[revPBE+D3(BJ)] ZnSnPAs in Pmm2: E_f = -0.1 eV per atom
[DFT (LDA)] GaBiO₂Te in No. 107 (remark: doubtful: it includes the strain energy of another functional's geometry): E_f = -1.0 eV per atom
[DFT-PBE] Rb₄Ni₇In₂ in No. 166: E_f = 0.4 eV per atom
[MS2] CrB in No. 62 (remark: doubtful: it includes the strain energy of another functional's geometry): E_f = -0.3 eV per atom [experiment: CrB (Cmcm): formation enthalpy -75.3 kJ/mol (298.15 K)]
[DFT-PBE] RuPdNi₂Ge₄ in No. 6: E_f = -0.3 eV per atom
[PET-OMat-S (machine-learned potential)] Hf₄Sn₃ in No. 191: E_f = -0.1 eV per atom
[DFT (LDA)] B₃PAsSb in No. 8 (remark: doubtful: it includes the strain energy of another functional's geometry): E_f = 0.0 eV per atom
[DFT-PBEsol] HfZr₂N₃ in No. 139 (remark: doubtful: it includes the strain energy of another functional's geometry): E_f = -1.9 eV per atom
[MACE-MPA-0 (machine-learned potential)] CdSTe4 in Pmn21: E_f = 0.0 eV per atom
[SCAN] Ge₂ZrSiO₆ in No. 38 (remark: doubtful: it includes the strain energy of another functional's geometry): E_f = -2.4 eV per atom
[DFT-PBEsol] ZnP4 in P41212: E_f = -0.1 eV per atom
[r2SCAN+rVV10] ZrMoN2 in P-3m1 (remark: doubtful: it includes the strain energy of another functional's geometry): E_f = -1.1 eV per atom
[PBE+U] Mg2EuYNi8 in R3m: E_f = -0.3 eV per atom
[LAK] GeZrO₄ in No. 14 (remark: doubtful: it includes the strain energy of another functional's geometry): E_f = -2.8 eV per atom
[DFT-PBE] ordered Ba₀.₅Sr₀.₅TiS₃ in No. 187: E_f = -1.7 eV per atom
[MACE-MPA-0 (machine-learned potential)] Fe5Rh4Ni in P4/m: E_f = 0.0 eV per atom
[DFT (LDA)] TaWMo₃P₅ in No. 156: E_f = -0.8 eV per atom
[PBE+D3(BJ)] ordered GaP₀.₅Sb₀.₅ in No. 156: E_f = -0.2 eV per atom
[DFT-PBEsol] Cd₃S₂Se in No. 139: E_f = -0.5 eV per atom
[DFT-r2SCAN] Be3InPSb2 in P-6m2: E_f = 0.0 eV per atom
[PET-OMat-S (machine-learned potential)] TaGeC₂ in No. 156: E_f = 0.2 eV per atom
[DFT-PBEsol] WP in I41md: E_f = -0.4 eV per atom
[DFT-PBE] Ta₂CN in No. 8 (remark: doubtful: it includes the strain energy of another functional's geometry): E_f = -0.8 eV per atom
[rVV10] GePb₃C₃Sn in No. 156: E_f = 1.1 eV per atom